am-HfO<sub>2</sub> with a surface OH concentration of 6.7 per nm², surface Hf atom (bonded to 6 O, and to O of the adsorbate; 3.1 Å below the adsorbate-free surface's top heavy atom) beside reacted BuPO3H2 (split into C4H10O3P (on Hf) and H (on O)), coverage 0.42 per nm²
functional: r²SCAN ΔSCF on r²SCAN+rVV10 geometries
remark: its lab check passed, but had no case like this; one small patch, and a learned potential made the glass; other products may be lower; less sure for a transition metal in a compound
core-level Hf 4f7/2 binding-energy shift (relative to the substrate's own line): 0.51 eV
initial-state part of the Hf 4f7/2 shift (relative to the substrate's own line): 0.39 eV
final-state (screening) part of the Hf 4f7/2 shift (relative to the substrate's own line): 0.12 eV

added Be atom in a-Ta<sub>50</sub>Si<sub>20</sub>N<sub>30</sub>, relaxed from the largest voids, mean over sites
functional: RPBE on r²SCAN geometries
remark: the same calculation in r2SCAN missed its lab check; a learned potential made the glass; single hops understate the barrier to diffusion
barrier of the easiest single hop: 0.87 eV
solution energy at the easiest hop's saddle (against bulk Be): 1.08 eV

Si, substitutional Au impurity next to a Si interstitial (Au<sub>Si</sub>–Si<sub>i</sub>), net spin 0 μB at charge +1 and 1 μB at charge 0
functional: HISS
remark: it has rearranged away from the named sites; one charge is never the lowest (negative U); other motions may carry the capture; one vibration describes it poorly; from an extrapolated curve; such barriers missed their lab check, and real ones can be far lower
Marcus capture barrier (hole capture at charge 0): 1.86 eV

a-InGaO (In:Ga = 3:1), O atom (bonded to 4 In; 2.56 Å from the defect) at an O vacancy holding two H (charge 0; as two H on metals; the missing O was bonded to 4 In; nearest metals In at 2.2 Å, In at 2.2 Å, In at 2.2 Å, In at 2.4 Å and In at 3.7 Å)
functional: LAK on r²SCAN geometries
remark: such values missed their lab check; a learned potential made the glass
quadrupole coupling C_Q of ¹⁷O: -1.70 MHz